Calculations on a C atom (in C7H20NSi, which has no bond to the surface; bonded to 3 H and C; one of 2 alike) of reacted SiMe3(NEt2) (turned into C7H20NSi (with H from the slab, with no bond to the surface)) on amorphous SiO2 surface at a coverage of 4.1 OH per nm² (areal coverage of 0.69 per square nanometer) with PBEsol ΔSCF on r2SCAN+rVV10 geometries (remark: its lab check passed, but had no case like this; one small patch, and a learned potential made the glass; the surface is metastable, as it has a lower form; other products may be lower) yield a core-level C 1s binding energy (from the vacuum level of the adsorbate-free surface, calibrated to one measured line) of 291.00 eV.